Simulation summary

Calculations on an O atom (bonded to 1 In and 2 Ga; 3.97 Å from the defect) at interstitial H (charge -1; as a hydroxyl; nearest metals Zn at 2.3 Å, Zn at 2.3 Å, Zn at 2.5 Å, Zn at 2.6 Å and Zn at 2.8 Å) in amorphous In-Ga-Zn oxide (In:Ga:Zn = 2:1:3) with HSE06 on r2SCAN geometries (remark: such values missed their lab check; a learned potential made the glass; metals trap two of the electrons, and in HSE06 such forms are almost never as stable as charge +1; includes a lasting rearrangement of the glass) yield an oxygen-17 quadrupolar coupling C_Q of 4.51 MHz.

Calculations on an O atom (bonded to 2 In and 2 Zn; 3.72 Å from the defect) at an O vacancy (charge 0; the missing O was bonded to 1 In and 2 Ga; nearest metals In at 1.6 Å, Ga at 1.8 Å, Ga at 2.1 Å, In at 2.9 Å and In at 3.6 Å) in amorphous indium gallium zinc oxide with an atomic ratio of In:Ga:Zn = 2:3:1 with HSE06 on r2SCAN geometries (remark: such values missed their lab check; a learned potential made the glass) yield an oxygen-17 quadrupolar coupling C_Q of -1.92 MHz.

Calculations on an O atom (bonded to 1 In, 2 Ga and 1 Zn; to 2 Ga and 1 Zn without the defect; 2.00 Å from the defect) at an O vacancy with one H 3.3 Å away (charge -1; as H on metal; the missing O was bonded to 2 Ga and 1 Zn; the metals nearest to the vacant site are In at 1.5 Å, Ga at 1.8 Å, Zn at 2.1 Å, In at 3.2 Å and Ga at 3.3 Å) in amorphous indium gallium zinc oxide with an atomic ratio of In:Ga:Zn = 1:2:1 with DFT (r2SCAN) (remark: such values missed their lab check; a learned potential made the glass; metals trap two of the electrons, and in HSE06 such forms are almost never as stable as charge +1) yield an oxygen-17 quadrupolar coupling C_Q of 3.43 MHz and an EFG tensor asymmetry of 0.62.

Calculations on an O atom (bonded to 2 Ga and 1 Zn; 2.94 Å from the defect) at interstitial H (charge -1; as a hydroxyl; nearest metals Ga at 2.4 Å, Zn at 2.5 Å, Ga at 2.7 Å, Zn at 2.8 Å and Ga at 2.9 Å) in gallium zinc oxide (amorphous, 2 Ga per 1 Zn) with LAK on r2SCAN geometries (remark: such values missed their lab check; a learned potential made the glass; metals trap two of the electrons; includes a lasting rearrangement of the glass) yield an oxygen-17 quadrupolar coupling C_Q of 4.54 MHz.

With HSE06 on r2SCAN geometries, we obtain for an O atom (bonded to 1 In and 3 Zn; 2.53 Å from the defect) at an O vacancy (charge +2; the missing O was bonded to 2 In and 2 Zn; nearest metals Zn at 2.1 Å, In at 2.2 Å, In at 2.3 Å, Zn at 2.4 Å and Zn at 3.2 Å) in amorphous indium gallium zinc oxide with an atomic ratio of In:Ga:Zn = 5:1:6 (remark: such values missed their lab check; a learned potential made the glass) an oxygen-17 quadrupolar coupling C_Q of 2.13 MHz.

Calculations on an O atom (bonded to 1 In and 2 Ga; 2.57 Å from the defect) at an O vacancy holding two H (charge 0; as two H on metals; the missing O was bonded to 3 In and 1 Ga; nearest metals In at 2.1 Å, Ga at 2.2 Å, In at 2.4 Å, In at 2.4 Å and Ga at 3.7 Å) in amorphous indium gallium zinc oxide with an atomic ratio of In:Ga:Zn = 3:2:1 with HSE06 on r2SCAN geometries (remark: such values missed their lab check; a learned potential made the glass) yield an oxygen-17 quadrupolar coupling C_Q of 5.37 MHz.

Calculations on an O atom (bonded to 3 Ga; 3.47 Å from the defect) at interstitial H (charge -1; as a hydroxyl; nearest metals Ga at 2.4 Å, Ga at 2.5 Å, Ga at 2.6 Å, Ga at 2.6 Å and Ga at 2.9 Å) in gallium zinc oxide (amorphous, 5 Ga per 1 Zn) with LAK on r2SCAN geometries (remark: such values missed their lab check; a learned potential made the glass; metals trap two of the electrons; includes a lasting rearrangement of the glass) yield an oxygen-17 quadrupolar coupling C_Q of 5.35 MHz.

Calculations on an O atom (of a hydroxyl; neighbours In at 2.23 Å (which has 5 O), In at 2.24 Å (6 O), In at 2.27 Å (6 O); H at 0.987 Å; 0.99 Å from the defect) at two interstitial H from a split H2 (charge 0; as one H on metal and a hydroxyl; the metals nearest to either H are In at 1.8 Å, In at 2.6 Å, In at 2.6 Å, In at 2.6 Å and In at 2.7 Å) in amorphous indium gallium zinc oxide with an atomic ratio of In:Ga:Zn = 4:1:1 with DFT (r2SCAN) (remark: such values missed their lab check; a learned potential made the glass) yield an oxygen-17 quadrupolar coupling C_Q of -4.67 MHz and an EFG tensor asymmetry of 0.59.